With DFT-LDA, we obtain for B₂PN (Amm2, No. 38) (remark: doubtful: the cell and its end members may not have kept one structure) an energy of mixing from BN and BP in the Fmm2 structure of 383.7 meV/atom.